First-principles data

[r²SCAN+U] KMnCl3·2H2O (No. 2): bulk modulus = 20 GPa